r²SCAN+rVV10 predicts that the Sc-Zr-Bi compound ScZrBi2 (space group R-3m) has a net magnetization of 0.00 μ_B/atom.
r²SCAN+rVV10 predicts that a (001) slab of CuBeGaSe3 (copper beryllium gallium selenide) (space group P21) has a surface energy of 0.54 J m⁻².
r²SCAN predicts that the Pd-Cu-Ag compound Pd2CuAg (space group Fm-3m) has a formation enthalpy of -0.02 eV per atom.
HSE gives Y2MgGeO6 (space group P21/c) (remark: without LO-TO splitting) a highest phonon wavenumber at q = 0 (without LO–TO splitting) of 699 1/cm.
r²SCAN+rVV10 predicts that La3Au3Sb4 (lanthanum gold antimonide) (space group I-43d) has a formation enthalpy of -1.09 eV per atom.
r²SCAN predicts that AcRuO3 (actinium ruthenium oxide) (space group Pnma) has a net magnetization of 0.20 μ_B/atom.
r²SCAN+rVV10 gives Cs7AsTe2 (space group Cm) a formation enthalpy of -0.93 eV per atom.
r²SCAN gives AcNiO3 (actinium nickel oxide) (space group Pm-3m) an area-weighted mean surface energy from the Wulff construction of 1.51 J m⁻², a flatness of the Wulff polyhedron of 1, a Wulff shape elongation of 1, an ECS sphericity of 0.97 and a formation energy of a 5-nanometer particle of -2.344 eV per atom.